Crystal	Symmetry	System	Functional	Distance from the Bi atom to its nearest neighbour, Al (charge +1) [Å]	Displacement of the Bi atom from the lattice site (charge +1) [Å]	Distance from the Bi atom to its nearest neighbour, Al (charge 0) [Å]	Displacement of the Bi atom from the lattice site (charge 0) [Å]
B3 AlP	-	Bi-on-P substitution (Bi_{P})	DFT-HSE06	2.61	0.09	2.58	0.00
InAlP2	P-4m2	Bi on P's site	DFT-r2SCAN	2.67	0.10	2.65	0.03